{"formula": "VSSe", "sg": "P-6m2", "case": "no spin", "xc": "DFT (LDA)", "remark": "doubtful: it includes the strain energy of another functional's geometry", "energy relative to the ferromagnetically initialized configuration [meV per V atom]": -11.68}